{"compound": "La8RuAg2", "space_group": "C2/m", "method": "r2SCAN meta-GGA", "product of resistivity and electron mean free path along the least favourable axis [×10⁻¹⁶ Ω m²]": 34.0}
{"compound": "AlGa6Sc5", "space_group": "Immm", "method": "r2SCAN meta-GGA", "product of resistivity and electron mean free path along the least favourable axis [×10⁻¹⁶ Ω m²]": 39.1}
{"compound": "Hf2ZrCo3", "space_group": "Cmmm", "method": "r2SCAN meta-GGA", "product of resistivity and electron mean free path along the least favourable axis [×10⁻¹⁶ Ω m²]": 15.7, "transport spin polarization P_t [%]": 52}
{"compound": "AlMo2V2", "space_group": "C2/m", "method": "r2SCAN meta-GGA", "product of resistivity and electron mean free path along the least favourable axis [×10⁻¹⁶ Ω m²]": 25.3}
{"compound": "K3Sb2", "space_group": "C2/c", "method": "r²SCAN+rVV10", "product of resistivity and electron mean free path along the least favourable axis [×10⁻¹⁶ Ω m²]": 63.0}
{"compound": "CCrGaNb", "space_group": "P-3m1", "method": "r2SCAN meta-GGA", "product of resistivity and electron mean free path along the least favourable axis [×10⁻¹⁶ Ω m²]": 145}
{"compound": "MgGaSnS4", "space_group": "Imma", "method": "r2SCAN meta-GGA", "product of resistivity and electron mean free path along the least favourable axis [×10⁻¹⁶ Ω m²]": 48.8}
{"compound": "As2Ba2Ir2N", "space_group": "P-1", "method": "r2SCAN meta-GGA", "product of resistivity and electron mean free path along the least favourable axis [×10⁻¹⁶ Ω m²]": 82.9}
{"compound": "Hf2Rh3Al", "space_group": "P-3m1", "method": "r2SCAN meta-GGA", "product of resistivity and electron mean free path along the least favourable axis [×10⁻¹⁶ Ω m²]": 26.0}
{"compound": "MgIr2Ge", "space_group": "Cmcm", "method": "r2SCAN meta-GGA", "product of resistivity and electron mean free path along the least favourable axis [×10⁻¹⁶ Ω m²]": 21.4}
{"compound": "HfSiTa2", "space_group": "Cmcm", "method": "r2SCAN meta-GGA", "product of resistivity and electron mean free path along the least favourable axis [×10⁻¹⁶ Ω m²]": 24.0}
{"compound": "Ir2Zn6Ga", "space_group": "C2/m", "method": "r2SCAN meta-GGA", "product of resistivity and electron mean free path along the least favourable axis [×10⁻¹⁶ Ω m²]": 15.3}